First-principles data

Calculations on the reaction SiH4* → SiH3* + H* on Si-terminated TaSi2(10-12) precovered with 3.9 N(CH3)2 per nm² (1.53 nm² cell) with RPBE//rev-vdW-DF2 (remark: the layer rearranges into a higher form than its reference, and a lower one may exist) yield a transition-state energy referenced to the vapor-phase reactant of 0.65 eV and a difference in gas-referenced transition-state energy between the covered and clean surfaces (covered − clean) of 0.77 eV.
With optB88-vdW//rev-vdW-DF2, we obtain for Mo(C₆H₆)₂* splitting into Mo(C₆H₆)* and C₆H₆* on the (112) facet of tetragonal MoSi₂, Si-terminated, with 19.4 Mo per nm² preadsorbed (surface cell area 1.65 nm²) (remark: the same calculation in rev-vdW-DF2 missed its lab check on clean surfaces' barriers; the barrier may be far too high, as the path may not begin at the reactant's lowest pose; the surface itself rearranges; only an estimate, as no saddle converged) a transition-state energy referenced to the vapor-phase reactant of -4.51 eV.
Calculations on the reaction MoOCl4* → MoOCl3* + Cl* on Si-terminated Mo3Si(110) precovered with 7.4 Cl per nm² (1.35 nm² cell) with rev-vdW-DF2 (remark: this method missed its lab check on clean surfaces' barriers; the layer rearranges into a higher form than its reference, and a lower one may exist; any barrier to entering the layer is left out; only an estimate, as no saddle converged) yield a transition-state energy referenced to the vapor-phase reactant of 0.07 eV.
With rev-vdW-DF2, we obtain for the reaction Rh(EtCp)(chd)* → Rh(chd)* + (EtCp)* on Rh(211) precovered with 7.9 O per nm² (1.78 nm² cell, chd: 1,3-cyclohexadiene) (remark: this method missed its lab check on clean surfaces' barriers; a lower path may have been missed) a transition-state energy referenced to the vapor-phase reactant of -0.69 eV.
With rev-vdW-DF2, we obtain for the reaction Ru(hfac)2(CO)2* → Ru(CF3C(O)CC(CF3)O)(hfac)(CO)2* + H* on Ru(0001) precovered with 13.2 Al per nm² (1.59 nm² cell, hfac: hexafluoroacetylacetonate) (remark: this method missed its lab check on clean surfaces' barriers; the barrier may be too high, as the path starts above the reactants' lowest state; the surface itself rearranges; the layer rearranges into a higher form than its reference, and a lower one may exist; the search may have missed a lower arrangement of the layer) a transition-state energy referenced to the vapor-phase reactant of -1.03 eV.
Calculations on the dissociation of adsorbed Al(CH₃)₂Cl into adsorbed Al(CH₃)₂ and adsorbed Cl on the Al-terminated (100) surface of RuAl precovered with 2.5 ethylcyclopentadienyl (EtCp) per nm² (surface cell area 1.61 nm²) with r2SCAN+rVV10//rev-vdW-DF2 (remark: the same calculation in rev-vdW-DF2 missed its lab check on clean surfaces' barriers; the saddle has no imaginary mode on a rigid slab; the layer rearranges into a higher form than its reference, and a lower one may exist; the search may have missed a lower arrangement of the layer; any barrier to entering the layer is left out) yield a transition-state energy referenced to the vapor-phase reactant of -0.40 eV.
With RPBE//rev-vdW-DF2, we obtain for the reaction WO2Cl2* → WO2Cl* + Cl* on Si-terminated tetragonal WSi2(112) precovered with 8.0 Cl per nm² (1.24 nm² cell) (remark: the layer has a lower arrangement that the search missed; the saddle has no imaginary mode on a rigid slab; the surface itself rearranges; the layer rearranges into a higher form than its reference, and a lower one may exist; may include a further rebuilding of the surface) a transition-state energy referenced to the vapor-phase reactant of 2.35 eV and a difference in gas-referenced transition-state energy between the covered and clean surfaces (covered − clean) of 3.33 eV.
Calculations on the reaction Sc(Me-amd)Cp2* → Sc(Me-amd)(Cp)* + (Cp)* on Sc/Si-terminated ScSi(010) (axes c < a < b) (Me-amd: N,N'-dimethylacetamidinate) with rev-vdW-DF2 (remark: this method missed its lab check) yield a transition-state energy referenced to the vapor-phase reactant of -2.52 eV.
Calculations on the dissociation of SiH₃Cl* into SiH₃* and Cl* on the Si-terminated C54 TiSi₂(111) surface precovered with 15.4 F atoms/nm² (surface cell area 1.36 nm²) with optB88-vdW//rev-vdW-DF2 (remark: the same calculation in rev-vdW-DF2 missed its lab check on clean surfaces' barriers; the layer has a lower arrangement that the search missed; the barrier may be too high, as the path starts above the reactants' lowest state; the surface itself rearranges; counts from the reactant's rearranged layer; the top may be too high, as its layer is in a higher form than the reactant's; may include a further rebuilding of the surface) yield a transition-state energy referenced to the vapor-phase reactant of 1.52 eV.
Calculations on the reaction Cu(iPr-amd)* → Cu(CH3CH(CH2)NC(CH3)NCH(CH3)CH3)* + H* on Al-terminated θ-CuAl2(001) precovered with 5.5 C2H5 per nm² (1.83 nm² cell, iPr-amd: N,N'-diisopropylacetamidinate) with RPBE//rev-vdW-DF2 (remark: the surface itself rearranges; the layer rearranges into a higher form than its reference, and a lower one may exist) yield a transition-state energy referenced to the vapor-phase reactant of 3.04 eV and a difference in gas-referenced transition-state energy between the covered and clean surfaces (covered − clean) of 4.32 eV.
Calculations on the reaction Ni(CH2CHCH2)(Cp)* → Ni(cyclo[CCHCHCHCH])(CH2CHCH2)* + H* on Al/Ni-terminated NiAl(110) precovered with 4.3 C2H5 per nm² (surface cell area 0.94 nm²) with RPBE//rev-vdW-DF2 (remark: the layer rearranges into a higher form than its reference, and a lower one may exist) yield a transition-state energy referenced to the vapor-phase reactant of 3.09 eV and a difference in gas-referenced transition-state energy between the covered and clean surfaces (covered − clean) of 1.59 eV.
Calculations on the reaction SiH2Cl2* → SiHCl2* + H* on Si-terminated PtSi(011) (axes b < a < c) precovered with 17.7 Pt per nm² (1.58 nm² cell) with RPBE//rev-vdW-DF2 yield a transition-state energy referenced to the vapor-phase reactant of 0.33 eV.
Calculations on Ni(PF₃)₄(ads) → Ni(PF₃)₃(ads) + PF₃(ads) on Ni₂Al₃(10-11) with Al termination with RPBE//rev-vdW-DF2 (remark: only an estimate, as no saddle converged) yield a transition-state energy referenced to the vapor-phase reactant of 1.66 eV.
With rev-vdW-DF2, we obtain for the reaction EtCpH* → (EtCp)* + H* on Si-terminated NiSi2(111) precovered with 13.0 Si per nm² (1.15 nm² cell, EtCpH: 1-ethylcyclopentadiene) (remark: this method missed its lab check on clean surfaces' barriers; the barrier may be too high, as the path starts above the reactants' lowest state; the surface itself rearranges) a transition-state energy referenced to the vapor-phase reactant of -0.22 eV and a difference in gas-referenced transition-state energy between the covered and clean surfaces (covered − clean) of 0.16 eV.
With RPBE//rev-vdW-DF2, we obtain for the reaction Co(acac)3* → Co(CH3C(O)CHC(CH2)O)(acac)2* + H* on Co/Si-terminated CoSi(100) precovered with 20.5 Co per nm² (1.56 nm² cell, acac: acetylacetonate) (remark: may include the slab's own magnetism) a transition-state energy referenced to the vapor-phase reactant of 1.46 eV and a difference in gas-referenced transition-state energy between the covered and clean surfaces (covered − clean) of -0.34 eV.
With RPBE//rev-vdW-DF2, we obtain for the reaction Sc(N(CH3)2)3* → Sc(N(CH3)2)2* + N(CH3)2* on Al/Sc-terminated Al3Sc(111) precovered with 10.3 H per nm² (2.03 nm² cell) a transition-state energy referenced to the vapor-phase reactant of 0.88 eV and a difference in gas-referenced transition-state energy between the covered and clean surfaces (covered − clean) of 1.14 eV.